DFT results

Formula & Case & Functional & Remark & ⁶⁷Zn quadrupolar coupling constant C_Q [MHz] \\
\hline
a-In–Ga–Zn–O with cation ratio In:Ga:Zn = 1:1:4 & Zn atom (bonded to 4 O; 3.44 Å from the defect) at an O vacancy with one H 3.8 Å away (charge -1; as H on metal; the missing O was bonded to 1 In, 1 Ga and 2 Zn; the metals nearest to the vacant site are Zn at 1.6 Å, In at 1.6 Å, Zn at 2.1 Å, Zn at 2.4 Å and Ga at 2.9 Å) & HSE06 on r²SCAN geometries & such values missed their lab check; a learned potential made the glass; it may ionize in a larger cell; metals trap two of the electrons, and in HSE06 such forms are almost never as stable as charge +1; the sign means little, as η is near 1 & -24.5 \\